Calculated properties

## CuMgInTe3 [C2221, No. 20]
HSE06 results
theoretical direct gap E_g^dir: 1.51 eV